Simulation summary

r2SCAN run on ScPtP [Pnma] finished: energy of formation = -1.4 eV per atom
HSE06 with spin-orbit coupling where it matters, over all directions run on InGa3N4 [Cm] finished: mean electron mass = 0.18 electron masses
PBEsol run on SnGe2Si(116) surface [I-42d] finished: surface energy = 0.9 J/m²
r2SCAN+rVV10 run on Sc2Ti2O7 [C2/m] finished: energy of formation = -3.6 eV per atom
r2SCAN run on LaCu4Al2 [I4/mmm] finished: mean energy of a set of vacancies = 0.89 eV
PBEsol run on Hf4NbN5 [I4/m], (310) surface finished: work function = 2.5 eV
r2SCAN run on LuSi [Cmcm] finished: energy of formation = -0.8 eV per atom
r2SCAN run on LiAg5Cd4 [P-1], (02-1) surface finished: surface energy = 0.8 J/m²